Calculated properties

1. orthorhombic aluminum fluoride oxide (AlOF) (space group Pmmn): r²SCAN+rVV10 theoretical density 3.53 g cm⁻³, energy relative to the most stable decomposition products 73 meV per atom, cohesive energy 6.03 eV/atom
2. tetragonal Ni<sub>2</sub>S<sub>2</sub>Tl(001) surface (space group I4/mmm): RPBE ΔE_H (RPBE) 0.74 eV, E<sub>ads</sub> of CO (RPBE) -0.02 eV, ΔE(*H) − ΔE(*CO) (GGA-RPBE) 0.75 eV
3. HfO2: polar orthorhombic HfO2 with 1 N and 3 H added, and 1 O removed, in charge state −1, structure 6cdb92: PBEsol energy relative to the initial configuration 0.15 eV
4. rhombohedral Ga<sub>3</sub>Mo<sub>2</sub>Ni<sub>12</sub>Sr<sub>2</sub> (space group R3m): r²SCAN formation energy from the elements -0.13 eV/atom